| Compound | Space group | Case | Functional | Remark | Result |
|---|---|---|---|---|---|
| Y2ZnAl | Fm-3m | - | r²SCAN+D3(BJ)-ATM | - | density of states within about 0.4 eV of the Fermi energy 0.564 states/eV per atom |
| Ti3AgS6 | P-31c | Se-for-S substitution (Se_S), 1 in 24 | DFT-PBEsol | - | density of states within about 0.4 eV of the Fermi energy 0.413 states/eV per atom |
| SrCo2C2 | I4/mmm | Mn-for-Co substitution (Mn_Co), 1 in 10 | AM05 | - | density of states within about 0.4 eV of the Fermi energy 0.362 states/eV per atom |
| InGa2Sb3 | C2 | - | DFT-PBEsol | - | density of states within about 0.4 eV of the Fermi energy 0.389 states/eV per atom |
| YScCu | P31m | - | DFT (LDA) | - | density of states within about 0.4 eV of the Fermi energy 0.905 states/eV per atom |
| Ba2InGa3 | Fmmm | - | DFT-r2SCAN | - | density of states within about 0.4 eV of the Fermi energy 0.547 states/eV per atom |
| Ca3Pt6PdB2 | C2/m | Cu-for-Pt substitution (Cu_Pt), 1 in 18 | DFT-r2SCAN | - | density of states within about 0.4 eV of the Fermi energy 0.238 states/eV per atom |
| CrMn2Ni | Fm-3m | vanadium-for-Cr substitution, 1 in 8 | DFT-r2SCAN | doubtful | density of states within about 0.4 eV of the Fermi energy 0.595 states/eV per atom; spin polarisation of the electronic states near the Fermi level 0.38 %; net spin magnetic moment per cell 44.48 Bohr magnetons; largest local magnetic moment (spin contribution) 3.782 Bohr magnetons |
| Sc6As3PS2 | C2/m | - | DFT-PBEsol | - | density of states within about 0.4 eV of the Fermi energy 0.298 states/eV per atom |
| MnIr2Co | P4/mmm | neutral interstitial N (N_i), 32-atom cell | DFT-PBEsol | - | density of states within about 0.4 eV of the Fermi energy 1.073 states/eV per atom; spin polarisation of the electronic states near the Fermi level 35.18 %; net spin magnetic moment per cell 16.56 Bohr magnetons; largest local magnetic moment (spin contribution) 2.427 Bohr magnetons |
| Ir7Rh3 | P-1 | Fe-for-Rh substitution (Fe_Rh) (next to 12 Ir), 1 in 9 | EV93 | - | density of states within about 0.4 eV of the Fermi energy 1.099 states/eV per atom; spin polarisation of the electronic states near the Fermi level 2.85 %; net spin magnetic moment per cell 2.52 Bohr magnetons; largest local magnetic moment (spin contribution) 2.742 Bohr magnetons |
| A15 triniobium aluminide | Pm-3n | Cr-for-Nb substitution (Cr_Nb), 1 in 24 | DFT-HSE06 | - | density of states within about 0.4 eV of the Fermi energy 0.769 states/eV per atom; spin polarisation of the electronic states near the Fermi level -2.44 %; net spin magnetic moment per cell 5.106 Bohr magnetons; largest local magnetic moment (spin contribution) 3.701 Bohr magnetons |
| 1T-hafnium ditelluride | P-3m1 | - | TM | - | density of states within about 0.4 eV of the Fermi energy 0.238 states/eV per atom |
| Y2ZnSb4 | P-4m2 | neutral Sb vacancy (site 2 of 3), 28-atom cell | DFT-r2SCAN | - | density of states within about 0.4 eV of the Fermi energy 0.320 states/eV per atom |
| Mg3ZrCu4 | R-3m | Ti substituting for Zr, 1 in 4 | BEEF-vdW | - | density of states within about 0.4 eV of the Fermi energy 0.471 states/eV per atom |
| Y5Si3 | I4/mcm | - | DFT-PBEsol | doubtful: it relaxed to a cell whose proportions differ from the given one's by over 8% | density of states within about 0.4 eV of the Fermi energy 1.093 states/eV per atom |